First-principles data

Task: estimate the r2SCAN result for Cl replacing Si at the (103)[010] STGB in C11b MoSi$_2$ (solute concentration at the boundary of 1 atom/0.99 nm²) (remark: not checked against measurements).
Answer: Rice-Wang change in cleavage work per impurity atom (negative when embrittling), impurity left in place on cleavage -3.68 eV, W$_{sep}$(segregated) − W$_{sep}$(clean), as-cleaved solute position -0.59 J/m2 and E$_{seg}$^FS (substitutional in bulk MoSi$_2$ → as-cleaved surface site, negative = bound) -5.10 eV

Task: estimate the r2SCAN with semicore states result for an O atom (bonded to 3 In and 1 Zn at 1.93 to 2.30 Å) in amorphous In-Zn oxide (In:Zn = 2:1) (defect-free, quenched sample 2) (remark: such values missed their lab check; a learned potential made the glass).
Answer: ¹⁷O NMR quadrupolar coupling parameter C_Q -2.18 MHz

Task: estimate the HISS result for H$_{i}$–B$_{Si}$ in quartz (silicon(IV) oxide) [P3$_2$21] (total magnetic moment 1 μB for q = +1 and 0 μB for q = 0) (remark: such values missed their lab check).
Answer: photon energy of vertical emission on electron capture at charge +1, if radiative 6.14 eV and Franck-Condon photoionization energy for hole release from charge +1 2.83 eV

Q: What does HSE06 ΔSCF on r2SCAN geometries give for the Si$_{Y}$ defect in bixbyite yttrium(III) oxide (charge +1, on the Y site with 6 O at 2.25 to 2.33 Å, atom: O with 1 Si at 1.69 Å and 3 Y at 2.44 to 2.50 Å, 1.7 Å from the defect) (remark: such values missed their lab check)?
A: The ΔBE(O 1s) vs. defect-free bulk is 1.45 eV.

Task: estimate the ωB97M-V/SMD//B3LYP-D4 with 12 explicit outer waters result for VO$_2$(H$_2$O)$_4$+ + C$_2$H$_2$O$_4$ = VO(C$_2$HO$_4$)(OH)(H$_2$O)$_2$+ + 2 H$_2$O (in water) (ligand, in any protonation state: oxalate) (remark: not checked against measurements, and ωB97M-V/SMD's mean absolute error on binding constants is 1.8 log units; a species often fell apart among outer waters).
Answer: decadic logarithm of K$_{eq}$ at 25 °C -2.0 and standard reaction Gibbs energy at 25 °C 11.7 kJ/mol

Q: What does PBEsol give for a 4-atom Ta cluster on the bare, p(2×2)-reconstructed Si(100) surface with buckled dimers (best structure from the search, no reaction with the substrate) (remark: the same calculation in r2SCAN+rVV10 missed its lab check; an atom lies within the surface; the flat form isn't level)?
A: The formation energy per metal atom (reference: bulk metal) is 1.01 eV and the cohesive energy per atom of the adsorbed cluster, including its bonding to the surface, vs. free atoms (positive = bound) is 7.92 eV.

Q: What does r2SCAN ΔSCF on r2SCAN+rVV10 geometries give for a C atom (in C5H9O2; bonded to 2 C and O) of reacted acetylacetone (enol) (turned into C5H9O2 (with H from the slab, on Si)) on H-terminated Si$_{0.5}$Ge$_{0.5}$(100)-(2×1) (one H per dimer atom) (surface coverage 0.82 nm⁻²) (remark: one random arrangement of the alloy; other products may be lower)?
A: The carbon 1s ionisation energy referred to the adsorbate-free surface's vacuum level after calibration against a single measured line is 290.66 eV.

Task: estimate the HSE06//r2SCAN+rVV10 result for the reaction H(g) → H(surface) on clean C(100)-(2×1) surface of diamond, with symmetric dimers, after uptake of 4.0 H atoms/nm² (1.01 nm² slab cell) (remark: r2SCAN+rVV10 missed its lab check on metals; r2SCAN+rVV10's magnetism here may be an artefact).
Answer: mean reaction energy between zero coverage and this coverage -4.39 eV

Q: What does r2SCAN+rVV10 give for the reaction Si-C + H2 → Si-H + H-C of one molecule with one Si-C bond in a-SiBCN containing 8 at.% H (Si$_{28}$B$_{24}$N$_{54}$C$_8$H$_{10}$ cell) (at one 1.77 Å bond picked for a low transition state and for a low product, with the attacked Si bonded to 2 N and 1 C, and the leaving C to 1 B and 2 Si at angles of 110° and 117° to the bond, before the molecule comes) (remark: the glass is a bond-switching model)?
A: The atoms-in-molecules (AIM) charge on the Si undergoing attack is 2.78 e and the Bader charge q(C) of the leaving atom is -2.62 e.

Q: What does transition-state theory with Eckart tunneling on ωB97M-V//ωB97X-D3(BJ) give for the gas-phase reaction CoCp(CO) + cyclo[NHSiH2NHSiH2] → CoH(cyclo[NSiH2NHSiH2])Cp(CO) (second reactant: a molecular model of a silazane ring of two Si; surface modeled: silicon nitride) (remark: not checked against measurements; a structure keeps a stray imaginary mode; needs a change of spin, so may be far slower)?
A: The log10 of the per-collision reaction probability for the singlet pathway at 100 °C in the high-pressure limit is -17.9, the log10 of the per-collision reaction probability for the singlet pathway at 200 °C in the high-pressure limit is -15.6, the log10 of the per-collision reaction probability for the singlet pathway at 300 °C in the high-pressure limit is -14.0 and the log10 of the per-collision reaction probability for the singlet pathway at 400 °C in the high-pressure limit is -12.9.

Q: What does detailed balance with unit sticking on rev-vdW-DF2 give for the H$_2$O/Rh(111) adsorption system (remark: this method missed its lab check on binding energies)?
A: The desorption rate constant at 200 °C, log10(k/s⁻¹) is 10.1, the desorption rate constant at 300 °C, log10(k/s⁻¹) is 10.8 and the desorption rate constant at 400 °C, log10(k/s⁻¹) is 11.3.

Q: What does RPBE on r2SCAN geometries give for Sb on Al's site at the top of the slip by 1/6[11-2] on (111) in Al [Fm-3m] (remark: not checked against measurements)?
A: The ΔE$_{seg}$ (site adjacent to the fault plane, nearest position, negative = segregation favored) is -0.183 eV.

Q: What does PBE0-D3(BJ)//ωB97X-D3(BJ) give for gaseous BCl2(NH2) (name: aminodichloroborane)?
A: The ionization energy without geometry relaxation is 10.74 eV.

Q: What does r2SCAN give for a Zn atom (bonded to 4 O; 3.47 Å from the defect) at interstitial H (charge +1; as a hydroxyl; nearest metals Ga at 2.3 Å, Zn at 2.6 Å, Ga at 2.7 Å, Zn at 2.9 Å and Zn at 3.1 Å) in amorphous ternary oxide containing gallium and zinc in a mole ratio of 1 to 5 (remark: such values missed their lab check; a learned potential made the glass)?
A: The QCC C_Q for Zn-67 is -24.4 MHz and the quadrupolar asymmetry parameter η$_Q$ is 0.60.

Q: What does scalar-relativistic ωB97M-V give for an isolated system of one neutral nickel atom and one neutral gallium atom (lowest-lying state found, measured from the free-atom dissociation limit) (remark: not checked against measurements)?
A: The V(r = 0.25 Å) is 9032.8 eV, the V(r = 0.3 Å) is 5880.8 eV, the V(r = 0.35 Å) is 4010.1 eV, the V(r = 0.4 Å) is 2692.9 eV, the V(r = 0.45 Å) is 1859.5 eV and the V(r = 0.5 Å) is 1325.4 eV.

Q: What does r2SCAN+rVV10//rev-vdW-DF2 give for the reaction CF3C(O)2CHC(O)CF(O)O* → CF3C(O)2CHC(O)CFO* + O* on Cu(111) (remark: not checked against measurements)?
A: The energy of reaction with all species adsorbed separately is -0.47 eV.

Task: estimate the r2SCAN+rVV10 result for a shorted capacitor of wurtzite Al0.86Sc0.14N (0001) between Cu(111) electrodes (8 cation planes thick, ordered alloy with zigzag chains of the rarer cation, fcc Cu strained to fit the film, abrupt single-domain model, planes counted from the interface that the polarization points away from) (remark: not checked against measurements).
Answer: out-of-plane polar offset Δz(cation–anion) at cation plane 1 0.54 Å, out-of-plane polar offset Δz(cation–anion) at cation plane 2 0.55 Å, out-of-plane polar offset Δz(cation–anion) at cation plane 3 0.55 Å, out-of-plane polar offset Δz(cation–anion) at cation plane 4 0.55 Å, out-of-plane polar offset Δz(cation–anion) at cation plane 5 0.55 Å and out-of-plane polar offset Δz(cation–anion) at cation plane 6 0.55 Å

Q: What does PBE0-D3(BJ)//ωB97X-D3(BJ) give for the gas-phase dissociative electron attachment e⁻ + SeH(CF3) → Se(CF3) + H⁻ (remark: not checked against measurements)?
A: The minimum energy thermochemically required for the reaction at 0 K is 2.64 eV.

Task: estimate the LDA result for wurtzite-type AlN with zinc substituted on 4.17% and hafnium on 4.17% of the cation sites (zero stress, one Al$_{44}$Zn$_2$Hf$_2$N$_{48}$ special quasirandom structure (SQS)) (remark: not checked against measurements).
Answer: a 3.114 Å and c-axis lattice constant 4.963 Å

Task: estimate the TASK result for missing O atom near the interface of amorphous SiO$_2$ with amorphous InGaZnO$_4$ (site in the amorphous InGaZnO$_4$ film, 2.2 Å off interface 2, bonds to 1 gallium and 2 zinc) (remark: one site in one model; the glass itself may hold the carrier; the defect moves or rebonds away from this site; not converged with the cell's size; an unsure charge correction; a lower structure may be missing; the same calculation in HSE06 missed its lab check).
Answer: (+2/0) charge transition level above the a-InGaZnO$_4$ VBM 2.05 eV

Q: What does LAK on r2SCAN geometries give for an O atom (bonded to 2 In and 1 Zn; 3.04 Å from the defect) (the lower in coupling of 2 such) at an O vacancy holding one H (charge +1; as H on metal; the missing O was bonded to 3 In and 1 Zn; nearest metals In at 1.8 Å, In at 2.5 Å, In at 2.8 Å, In at 2.9 Å and Zn at 3.0 Å) in low-density amorphous InGaZnO$_4$ (5.53 g/cm³) (remark: such values missed their lab check; a learned potential made the glass)?
A: The ¹⁷O NMR quadrupolar coupling parameter C_Q is 4.74 MHz.

Task: estimate the a mean-field microkinetic model on optB88-vdW//rev-vdW-DF2 (worse than guessing on published processes) result for Mo thermal ALD on Mo(321) with MoO$_2$Cl$_2$ as the precursor and B$_2$H$_6$ as the co-reactant (doses: 10 Pa for 2 s then 100 Pa for 10 s, with 5 s purges) (remark: this model missed its lab check; every site acts as a step edge in the model; saturation is unsure, as dense layers rebuild the surface; no growth of Mo, with solid B favoured; that may be false, as this functional puts deposition too far uphill; not yet steady).
Answer: net Mo deposition per ALD cycle at 200 °C 0.00 atoms/nm²

Q: What does LDA give for α-PbO2-type SnO2 (under stress-free conditions) (remark: the same calculation in r2SCAN+rVV10 missed its lab check; the α-PbO2-type cell's phonons weren't tested)?
A: The total-energy difference (this phase minus rutile) is 35.9 meV per formula unit.

Task: estimate the one-shot HSE06 on r2SCAN+rVV10 orbitals and geometries result for a freestanding (001)-oriented Hf$_{0.5}$Zr$_{0.5}$O$_2$ thin film 12 cation layers thick, cut from the ferroelectric orthorhombic Pca2_1 phase (alternately stacked Hf and Zr planes, polar direction parallel to c, bare faces designated by the polarization of the bulk-truncated slab) (remark: not checked against measurements).
Answer: E(parent bulk) − E(monoclinic P21/c bulk) 66.7 meV per cation